Simulation summary

Crystal, Symmetry, Case, Method, Result
Heusler Pd2MnGe, Fm-3m, -, r2SCAN, shear modulus G 24 GPa; modulus of elasticity in tension 69 GPa
tetragonal Cs2BaZn4Ga4Sb8O32, P-4, -, r2SCAN, decomposition energy (negative if stable) 43 meV per atom
orthorhombic Ra4TiO6, Amm2, -, r2SCAN, net spin moment 0.00 μB/atom
Ir2CuB, P63/mmc, -, r2SCAN, average volume per atom 11.9 A^3/atom
trigonal HgW2Se2S2, P-3m1, carriers: both, "HSE06 with spin-orbit coupling where it matters, at 300 K", conduction-band DOS effective mass from HSE06 1.07 m0; valence-band DOS effective mass md* from HSE06 1.05 m0
tetragonal Ac11Cr4ThN20, P4, -, r2SCAN, surface energy for the energetically favored orientation and termination 1.05 J m-2
tetragonal V7Hg2, I4/mmm, -, r2SCAN, largest atomic magnetic moment 1.86 Bohr magnetons; volume magnetization μ0M 0.00 T; magnitude of the spin polarisation of the Fermi-level density of states 0.00 %; energy change from FM to the most stable non-FM ordering -55.5 meV per magnetic atom
rhombohedral YSb4Te2, R-3m, -, r²SCAN+D4, average volume per atom 32.0 A^3/atom